Calculated properties

Q: What does rev-vdW-DF2 give for the N/ZrSi₂(021) adatom layer (Si-terminated substrate, axes c < a < b) (0.92 nm² cell) (remark: the surface itself rearranges; lies above a mixture of thinner and denser layers in rev-vdW-DF2)?
A: The work function (6.6 per nm²) is 4.35 eV, the mean Bader charge per adsorbate (6.6 per nm²) is -2.08 e, the work function (8.7 per nm²) is 4.82 eV, the mean Bader charge per adsorbate (8.7 per nm²) is -2.02 e, the work function (10.9 per nm²) is 4.66 eV and the mean Bader charge per adsorbate (10.9 per nm²) is -2.04 e.